Calculated properties

GaN, O–Li complex (O(N)–Li(Ga)), charge 0, spin 1/2, about Cs symmetry, nucleus: Li with 2 N at 1.94 Å and 1 O at 2.01 Å, part of the defect, 2.43 Å from the atom with the most spin
functional: PBEsol on HSE06 geometries
⁷Li Fermi contact coupling A_iso: -3.77 MHz
dipolar HFCC A_dip of ⁷Li (A∥ = A_iso + 2A_dip): 1.51 MHz
nuclear quadrupole coupling constant of lithium-7: -0.28 MHz
∫(ρ↑ − ρ↓) dV over the atom's Voronoi cell: 0.018 electrons

amorphous indium gallium oxide with an atomic In:Ga ratio of 3:1, H atom (neighbours In at 1.80 Å (which has 5 O), In at 1.93 Å (6 O); nearest O at 2.34 and 2.44 Å) at interstitial H (charge -1; as H on metal; nearest metals In at 1.8 Å, In at 1.9 Å, In at 2.9 Å, In at 3.2 Å and In at 3.3 Å)
functional: LAK on r2SCAN geometries
remark: such values missed their lab check, which had only other elements; a learned potential made the glass; usually not the lowest form at this charge
²H quadrupole coupling C_Q (eQV_zz/h): 0.085 MHz
quadrupole asymmetry parameter η: 0.02

the gas-phase dissociative electron attachment e⁻ + Ti(NMe2)3(OSiH3) → Ti(NMe2)2(OSiH3) + NMe2⁻
functional: B2GP-PLYP-D3(BJ)//ωB97X-D3(BJ)
remark: not checked against measurements
thermodynamic threshold energy at 0 K: 3.11 eV

Ta2N [P-3m1], free-standing 1.47 nm thick (0001) film, 9 atomic layers, both faces Ta-terminated and cut 1.26 Å above the next N layer, 300 K, current along [11-20]
functional: r²SCAN
remark: not checked against measurements
width-normalized ballistic conductance at ΔEF = -0.2 eV: 8.50 G₀/nm
width-normalized ballistic conductance at ΔEF = -0.1 eV: 8.22 G₀/nm
width-normalized ballistic conductance at ΔEF = +0.1 eV: 9.58 G₀/nm
width-normalized ballistic conductance at ΔEF = +0.2 eV: 11.8 G₀/nm

bilayer of HfSSe (Se-Hf-S from the bottom) on HfSSe (S-Hf-Se from the bottom) sliding from AbC AbC to AbC BcA stacking, sites lettered from the bottom, anions in capitals
functional: DFT-LDA
remark: not checked against measurements; the LDA lacks long-range dispersion
interlayer binding energy (AbC AbC stacking): 14.05 meV/Å²

bare bixbyite Y2O3(111), etch step *Y + *OH + HCl(g) → *Y-Cl + H2O(g) (HCl turning OH into H2O; once the site has reacted with 1 HCl), 1.94 nm² cell
functional: r2SCAN+rVV10
remark: not checked against measurements
adsorption energy E_ads before reaction (negative = exothermic): -0.35 eV
E(separated products) − E(separated reactants): -0.40 eV
reaction energy ΔEr (free reactants to adsorbed products, desorption excluded): -1.04 eV
desorption energy E_des of the volatile product: 0.64 eV

luzonite Ga3AlAs4 [P-43m], Mo on Ga's site, an ordered alloy
functional: DD-RSH-CAM
remark: less sure for a partly filled d or f shell
E(+/0) - E_VBM: 0.84 eV
E_CBM - E(+/0): 1.05 eV
E(0/−) - E_VBM: 1.42 eV
E_CBM - E(0/−): 0.47 eV

a free-standing (010) film of 3 cation layers cut from polar orthorhombic (Pca21) Hf0.5Zr0.5O2, polar axis c, Hf and Zr in alternate planes, bare
functional: HSE06 on r2SCAN+rVV10 geometries
remark: not checked against measurements; it may have no barrier to the lower form; only metastable
absolute difference in E_vac between the top and bottom surfaces: 0.22 eV

antiferroelectric PbZrO3, Ru interstitial defect
functional: r²SCAN
remark: this charge state isn't settled
nearest-neighbor Ru-O distance (charge state +4): 1.91 angstrom

fluorinated α-Al2O3(0001), θ(F) = 10.2 nm⁻², ligand transfer F* + AlH(CH3)2 → H* + AlF(CH3)2, which hands H to a top Al atom (originally bonded to 2 O and 2 F), 1.37 nm² cell
functional: r2SCAN+rVV10
remark: the starting site has a lower form
zero-point vibrational energy correction to the adsorption energy before reaction: 0.09 eV
zero-point energy correction to the reaction energy, from separated reactants to separated products: 0.02 eV

amorphous multicomponent oxide with In, Ga and Zn cations in a mole ratio of 1:2:1, In atom (bonded to 5 O at 2.07 to 2.29 Å), defect-free, quenched sample 8
functional: HSE06 on r2SCAN geometries
remark: such values missed their lab check, which had only other elements; a learned potential made the glass
¹¹⁵In quadrupolar coupling constant C_Q: 392 MHz

uncovered (111) face of iridium, Ir atom (bonded to 5 C, and to 3 Ir of the surface) of intact adsorbed (1,3-cyclohexadiene)(methylcyclopentadienyl)iridium, coverage 0.98 per nm²
functional: PBEsol ΔSCF on r2SCAN+rVV10 geometries
remark: its lab check passed, but had no case like this; partly dissociated, with a bond stretched by over 18%; less sure for a transition metal in a compound
Ir 4f7/2 core-level binding energy relative to EF (calibrated against one experimental peak): 60.78 eV
Ir 4f7/2 binding energy shift relative to the substrate peak: -0.02 eV

uncovered (111) face of copper, surface Cu atom (bonded to 9 Cu, and to N of the adsorbate; 0.3 Å above the adsorbate-free surface's top heavy atom; Cu-Cu 2.52 to 2.71 Å, Cu-adsorbate N 2.34 Å) beside intact adsorbed W(NtBu)2(NMe2)2, coverage 0.67 per nm²
functional: PBEsol ΔSCF on r2SCAN+rVV10 geometries
remark: its lab check passed, but had no case like this
Cu 2p3/2 core-level binding energy relative to EF (calibrated against one experimental peak): 932.53 eV
Cu 2p3/2 binding energy shift relative to the substrate peak: -0.28 eV

monolayer WSe2 with an adsorbed Nb_6 cluster, lowest form found, unreacted with the surface
functional: GGA-PBEsol
remark: the same calculation in r2SCAN+rVV10 missed its lab check; the intact adatom is only metastable; the program warned about an electronic state
E_(N−1) + E1 − EN (adsorbed clusters and isolated adatom): 3.87 eV

solution-phase oxidation of the Ge-Ge linkage of GeH(GeH3)(OH)-GeH3 (a molecular cluster representing germanium) by H2O2 together with HCl in water, 3 further explicit waters, etchant at 1 mol/L, its parts already together, multistep oxidation
functional: r2SCAN-D4/SMD//B3LYP-D4
remark: this method missed its lab check; the change with temperature is unreliable; ωB97M-V's barriers for Ge and SiGe are far above those from measured etch rates
per-bond log10 TST rate (rate in s⁻¹) for 1 M preassociated etchant at T = 80 °C: -1.3

wurtzite ZnO [P63mc], Cu on Zn's site next to a vacancy of O, charge 0, spin 1/2, about Cs symmetry, nucleus: Zn with 4 O at 1.96 to 2.00 Å, 3.22 Å from the atom with the most spin, mean of 2 alike
functional: r2SCAN on HSE06 geometries
remark: this charge is never the stable one; the isotropic part lacks core polarization
isotropic hyperfine coupling constant of ⁶⁷Zn: -2.65 MHz
⁶⁷Zn anisotropic hyperfine constant b (A∥ = a + 2b): -0.59 MHz

MoSi2 [I4/mmm], dissolved Cr, rich limits set by the pure elements or spontaneous vacancies, ignoring other compounds
functional: optB86b-vdW on r2SCAN geometries
remark: not checked against measurements; may not be converged with the cell's size; this route is in doubt
equilibrium Ea for interstitial diffusion from the ground-state site, Mo-rich: 5.97 eV
equilibrium Ea for interstitial diffusion from the ground-state site, Si-rich: 7.35 eV

TiN(111)/o-Hf0.5Zr0.5O2/TiN(111) heterostructure with extra O at an areal density of 5.6 nm⁻², added O atom (bonded to 2 Ti at 2.01 to 2.20 Å and 2 Zr at 2.18 to 2.28 Å; 1.5 Å into the orthorhombic Hf0.5Zr0.5O2 from the electrode's outer plane that the polarization points away from) at interstitial O (1.5 Å into the orthorhombic Hf0.5Zr0.5O2 from the electrode's outer plane that the polarization points away from) in a stack
functional: PBEsol ΔSCF on r2SCAN geometries
remark: atoms' shifts narrowly missed their lab check; one small model of the interface; the oxide has a head-to-head domain wall; includes a wider rearrangement of the stack; atoms move off their sites; the shift's zero is unsure by a few tenths of an eV
O 1s XPS shift relative to the mean line of pristine orthorhombic-phase Hf0.5Zr0.5O2, 3 to 5.5 Å from the metal: -1.16 eV
initial-state part of the O 1s shift (relative to the mean line 3 to 5.5 Å from the metal in the orthorhombic Hf0.5Zr0.5O2 without the defect): -0.61 eV
final-state (screening) part of the O 1s shift (relative to the mean line 3 to 5.5 Å from the metal in the orthorhombic Hf0.5Zr0.5O2 without the defect): -0.55 eV

sixfold-coordinated site on the α-AlF3 (01-12) surface, reaction Al* + F* + HBr(g) → AlBr* + HF(g) at a top Al atom (originally bonded to 6 F), 1.92 nm² cell
functional: rev-vdW-DF2//r2SCAN+rVV10
remark: not checked against measurements
ΔE_uptake of the ligand: 0.38 eV

α-cristobalite SiO2(101) with single silanols (one OH per surface Si) at 4.9 per nm², reaction O-Mn(EtCp)* + H2O + H2O → O-Mn(OH)* + EtCpH + H2O (co-reactant's ligand exchange; following O-H* + Mn(EtCp)2 → O-Mn(EtCp)* + EtCpH; the grafted Mn is bonded to one O and one OH of the surface), 1.63 nm² cell
functional: HSE06-D3(BJ)//r2SCAN+rVV10
remark: not checked against measurements
energy of co-adsorbing both molecules ahead of reaction (negative when bound): -1.67 eV
energy of reaction between isolated reactants and isolated products: 0.32 eV
E(adsorbed products) − E(separated reactants), before desorption: -1.50 eV
energy change on desorption of both gaseous reaction products: 1.82 eV

W substituting for Ti at the (131) twin boundary in C54 TiSi2, 1.37 solute atoms per nm², with a the shortest axis and c the longest
functional: RPBE
remark: not checked against measurements; the solute's site lies off the boundary plane
energy of segregation from the same kind of site in bulk TiSi2 to the most stable site (negative if bound): 0.08 eV

β-PbF2(111), top Pb atom (originally bonded to 7 F) carrying 1 Me2amd (the surface has 1 F fewer; Me2amd = N,N'-dimethylacetamidinate), 1.35 nm² cell
functional: r2SCAN+rVV10
net Bader charge on the Pb atom: 1.55 e
combined Bader charge of the ligands: -0.69 e
distance the Pb atom is displaced outwards: -0.17 angstrom
shortest bond distance from the Pb atom to the surface: 2.38 angstrom
remaining surface coordination of the Pb atom, ligands excluded: 6

a-SiOCN containing 11 at.% H (Si40O40N18C10H14 cell), reaction Si-O + HBr → Si-Br + H-O of one molecule with one Si-O bond, mean over 3 typical bonds
functional: rev-vdW-DF2 on r2SCAN+rVV10 geometries
remark: barely checked against measurements; the glass is a bond-switching model; probably about 0.2 eV too low, to judge by coupled cluster on molecules; many such bonds gave no path; at some sites the attacked bond doesn't fully break; at some sites the search may have missed a lower form; at some sites a higher saddle may lie on the way
saddle-point energy (isolated molecule + pristine glass taken as zero): 2.08 eV
reaction barrier measured from the molecule's most stable state beside the bond: 2.06 eV

restructured a-Ta2O5 with OH groups after adsorption of 6.3 HCl molecules per nm², removal of one surface atom as H2O(g), 1.27 nm² cell
functional: r2SCAN+rVV10
remark: not checked against measurements; a rebuilt layer, which a real surface needn't reach; an upper bound; one patch of a glass that a learned potential made; the starting surface has a lower form
energy of removal at the most favourable site found, using surface ligands where any are needed: 0.72 eV

monoclinic ZrO2 [P2_1/c], Mo dopant on a Zr site, charge +1, spin 1/2, about C1 symmetry
functional: PBEsol on HSE06 geometries
integrated spin density summed over all Mo sites: 0.75 electrons
integrated spin density summed over all O sites: 0.20 electrons
integrated spin density summed over all Zr sites: 0.05 electrons

AB-type thermal ALD of Rh on Rh(211) (A = Rh(EtCp)(chd), B = N2H4), doses: 10 Pa for 2 s then 100 Pa for 10 s, with 5 s purges, chd: 1,3-cyclohexadiene
functional: a mean-field microkinetic model on RPBE//rev-vdW-DF2 (worse than guessing on published processes)
remark: this model missed its lab check; every site acts as a step edge in the model; the precursor already loosens a ligand as it lands; the model has no sink for the precursor's carbon, so any that stays limits growth; unlimited, CVD-like growth from an endless supply of gas, with solid C favoured
net areal density of Rh atoms added per cycle at 200 °C: 1.2 atoms/nm²
net areal density of Rh atoms added per cycle at 300 °C: 1.4 atoms/nm²
net areal density of Rh atoms added per cycle at 400 °C: 1.2 atoms/nm²

InAlP2 [P-4m2], Nb dopant on an In site, in the growth that favours it most, with chemical potentials relative to the elements of -1.45 eV for Nb and 0 eV for In
functional: r2SCAN with HSE06 band edges
remark: not checked against measurements
defect formation energy ΔHD,q (q = +2, EF = EV): 1.39 eV
defect formation energy ΔHD,q (q = +1, EF = EV): 1.65 eV
defect formation energy ΔHD,q (q = 0, EF = EV): 2.60 eV
defect formation energy ΔHD,q (q = -1, EF = EV): 4.80 eV
energy of defect formation with the Fermi level at the gap centre: 2.60 eV

bare TiN(100), Ga atom (in C2H6Ga; bonded to 2 C, and to N and Ti of the surface) of the adsorbed product of the step GaMe3 → GaMe2* + Me*, coverage 0.86 per nm²
functional: r2SCAN ΔSCF on r2SCAN+rVV10 geometries
remark: not checked against measurements; the program warned about the relaxation's electronic state; the product may have lower forms
work-function-corrected Ga 2p3/2 core-level shift relative to Ga bonded to 3 C in gaseous GaMe3 (adsorbate-free surface Φ added): -4.18 eV
initial-state part of the Ga 2p3/2 shift (relative to Ga bonded to 3 C in gaseous GaMe3, after adding the adsorbate-free surface's work function): -1.13 eV
final-state (screening) part of the Ga 2p3/2 shift (relative to Ga bonded to 3 C in gaseous GaMe3, after adding the adsorbate-free surface's work function): -3.05 eV

Ru(CH3)Cl3 + H → RuCl3 + CH4 reaction with all species adsorbed on Al/Ru-terminated RuAl(110)
functional: harmonic transition-state theory on optB88-vdW//rev-vdW-DF2
remark: the same calculation in rev-vdW-DF2 missed its lab check on barriers; the saddle is only one stage's, and another may be higher; DFT didn't follow the whole path
200 °C forward rate constant per site at unit coverages, log10(k/s⁻¹): 3.8
300 °C forward rate constant per site at unit coverages, log10(k/s⁻¹): 5.5
400 °C forward rate constant per site at unit coverages, log10(k/s⁻¹): 6.8
log10(k_rev/s⁻¹) at 300 °C, per site at unit coverages: 8.4

clean AlN(10-10), band of the torsion of CH3 bonded to N (mixed with the motion of the slab's own bonds; 5 modes per cell) at the reacting site after the step Hf(NMe2)4 → Hf(NMe2)3* + NMe2*, 0.9 nm² cell
functional: r2SCAN+rVV10
remark: the product may have lower forms; less sure, as it couples to atoms that were held
intensity-weighted harmonic frequency ΣI_iω_i/ΣI_i: 332 cm⁻¹
ω_harm (D in place of H): 279 cm⁻¹

the second transition state in the aqueous oxidation of the Si-Si bond of SiH2(OH)-SiH3 (a cluster model of silicon) by H2O2 with HF, 3 further explicit waters, etchant at 1 mol/L, its parts already together, multistep oxidation; at this point: Si-O forms, Si-Si breaks, O-O breaks and 2 H transfers
functional: B3LYP-D4/C-PCM
distance between the central Si and the leaving Si: 2.430 angstrom
magnitude of the unstable-mode frequency: 475 cm⁻¹

GaAs, Li interstitial defect, charge +1, Td symmetry
functional: PBEsol at r2SCAN's lattice
mean Li–As distance over 4 neighbors of the defect Li atom in a 64-site cell with one k-point: 2.506 angstrom